We ran LDA on the (100) surface of TiNbO4 [Pmma] (5.8 Å film) and found that its N(E) within ~0.2 eV of E_F is 0.446 states/eV per atom and its largest local spin magnetic moment μ_spin is 0.001 Bohr magnetons.

When intermetallic PtPb2 (100) [No. 140] (thickness t = 13.9 Å) is calculated with rev-vdW-DF2, the N(E) within ~0.2 eV of E_F is 0.498 states/eV per atom.

When intermetallic HfPtNiIn [No. 216] is calculated with HSE06, the N(E) within ~0.2 eV of E_F is 0.465 states/eV per atom and the Fermi velocity averaged over the Fermi surface is 5.537 10⁵ m/s.

We ran rVV10 on a nanosheet of PdSnSe3 (palladium tin selenide) [No. 11] (2-layer stack) (remark: doubtful: the k-mesh, or the interpolation on it, may be too coarse) and found that its N(E) within ~0.2 eV of E_F is 0.381 states/eV per atom.

When a (11-20) slab of HfTaB4 (hafnium tantalum boride) [No. 191] (thickness t = 7.8 Å) is calculated with rMS-RPBEl, the N(E) within ~0.2 eV of E_F is 0.205 states/eV per atom.

When the (110) surface of Fe5CoNi4 [P4/mmm] (7.0 Å film) is calculated with HSE12s, the N(E) within ~0.2 eV of E_F is 0.206 states/eV per atom, the spin polarization P close to the Fermi level is 13.45 % and the largest local spin magnetic moment μ_spin is 3.501 Bohr magnetons.

We ran r2SCAN on a (100) slab of Ca4YSe5 (calcium yttrium selenide) [No. 87] (thickness t = 9.2 Å) (remark: doubtful) and found that its N(E) within ~0.2 eV of E_F is 0.412 states/eV per atom.

We ran PBEsol on a (001) slab of RuBiO4 (ruthenium bismuth oxide) [No. 14] (thickness t = 3.7 Å) (remark: doubtful) and found that its N(E) within ~0.2 eV of E_F is 0.331 states/eV per atom.

We ran HISS on hexagonal ZrO (10-10) [No. 189] (thickness t = 16.7 Å) and found that its N(E) within ~0.2 eV of E_F is 0.242 states/eV per atom.

We ran PBEsol on TaGeSb (100) [No. 129] (thickness t = 7.4 Å) and found that its N(E) within ~0.2 eV of E_F is 0.787 states/eV per atom.

We ran r2SCAN on a (10-10) slab of Pt (~10 Å thick) and found that its N(E) within ~0.2 eV of E_F is 1.289 states/eV per atom.

When intermetallic Mg5VRh6 (010) [No. 65] (thickness t = 6.5 Å) is calculated with PBEsol, the N(E) within ~0.2 eV of E_F is 0.620 states/eV per atom.

When the (110) surface of WIr2Ga [P4/mmm] (4.0 Å film) is calculated with r2SCAN, the N(E) within ~0.2 eV of E_F is 0.870 states/eV per atom.

When a (001) slab of CoNiSi (cobalt nickel silicide) [No. 62] (thickness t = 3.5 Å) is calculated with HISS, the N(E) within ~0.2 eV of E_F is 0.282 states/eV per atom, the spin polarization P close to the Fermi level is 8.18 % and the largest local spin magnetic moment μ_spin is 1.793 Bohr magnetons.

When the (001) surface of Zr5S2 [C2/c] (12.7 Å film) is calculated with LDA, the N(E) within ~0.2 eV of E_F is 0.879 states/eV per atom.

We ran MS1 on a (100) slab of intermetallic CrRh3 (approx. thickness 8 Å, Pt instead of the outermost Cr) and found that its N(E) within ~0.2 eV of E_F is 1.254 states/eV per atom.

We ran HSE06 on intermetallic Sc5In2Al (100) [No. 139] (thickness t = 8.9 Å) and found that its N(E) within ~0.2 eV of E_F is 0.844 states/eV per atom.

When intermetallic IrPt2 (10-10) [No. 164] (thickness t = 21.5 Å) is calculated with r2SCAN+SOC, the N(E) within ~0.2 eV of E_F is 1.326 states/eV per atom.

We ran r2SCAN on a (001) film of CrPd4 (about 8 Å thick, with V for the outermost Cr) and found that its N(E) within ~0.2 eV of E_F is 0.753 states/eV per atom, its spin polarization P close to the Fermi level is 42.74 % and its largest local spin magnetic moment μ_spin is 3.559 Bohr magnetons.

We ran HSE06 on intermetallic Y2Au2Bi (100) [No. 127] (thickness t = 3.9 Å) and found that its N(E) within ~0.2 eV of E_F is 0.359 states/eV per atom.

When Fe4Pt4Ni [I4/mmm] is calculated with PBEsol, the N(E) within ~0.2 eV of E_F is 1.060 states/eV per atom, the spin polarization P close to the Fermi level is -50.33 %, the G_VRH is 61.86 GPa, the modulus of elasticity (Hill average) is 169.9 GPa, the second-order elastic constant C11 is 311.4 GPa and the second-order elastic constant C12 is 169.4 GPa.

When Ti4InSnC2 [P-6m2] is calculated with HSE06, the N(E) within ~0.2 eV of E_F is 0.293 states/eV per atom.

We ran r2SCAN on intermetallic MgPd2Cu (110) [No. 225] (thickness t = 8.6 Å) and found that its N(E) within ~0.2 eV of E_F is 0.236 states/eV per atom.

When intermetallic Ta4NbW (110) [No. 123] (thickness t = 9.2 Å) is calculated with PBEsol (remark: doubtful), the N(E) within ~0.2 eV of E_F is 1.075 states/eV per atom.